First-principles data

Q: What does r2SCAN+rVV10, for the best-conducting or the mean polarisation give for SrY3Te3I2 (P3m1)?
A: The energy of the lowest plasmon for the best-conducting or the mean polarisation is 1.86 eV.

Task: estimate the PBEsol, for the best-conducting or the mean polarisation result for Li12Ca2La2Te3 (P4/nmm) (wavelength: 800, thickness: 10).
Answer: energy of the lowest plasmon for the best-conducting or the mean polarisation 2.54 eV